Crystal	Symmetry	Case	Method	Remark	E_vac − E_VBM [eV]
tetragonal SnGe2 (tin germanide)	I-4m2, #119	(100)-oriented surface, 8.4 Å film, hydrogen-capped	DFT-PBEsol	-	4.37
As2O3	C2	sheet, 4 layers	r2SCAN+D3(BJ)	-	6.12
monoclinic HKO	P21/c, #14	(010)-oriented surface, 7.9 Å film	r2SCAN+rVV10	-	4.25
chalcopyrite zinc germanium nitride	-	(110)-oriented surface, 4.8 Å film	HSEsol	-	6.49
trigonal Pb3SSe2	P-3m1, #164	(11-20)-oriented surface, 8.5 Å film	LAK	-	4.75
SrYAuSe3	-	(010) film, about 8 Å thick (on the ordered crystal's own axes), with S for the outermost Se	hybrid DFT (HSE06)	-	6.06
cubic At6Cs2Po	Fm-3m, #225	(111)-oriented surface, 6.9 Å film	DFT-PBEsol	-	5.42
monoclinic sodium cyanamide (Na2CN2)	C2/m, #12	(100)-oriented surface, 14.2 Å film	hybrid DFT (HSE06)	-	4.75
monoclinic BaFSbSe2	P21/c, #14	two-dimensional structure, 1 layer	rev-vdW-DF2	-	5.66
monoclinic BrCoSe	C2/m, #12	two-dimensional structure, 1 layer	HISS	-	6.89
rhombohedral HNbS2	R3m, #160	two-dimensional structure, 3 layers	mTASK	doubtful	6.56
orthorhombic AgPS	Pnma, #62	(100)-oriented surface, 11.8 Å film	r2SCAN+rVV10	-	4.68